Calculated properties

## SrAs2 (space group P21/m)
PBEsol results
lowest optical-branch frequency at the BZ center (negative for an imaginary mode): 59.77 cm^-1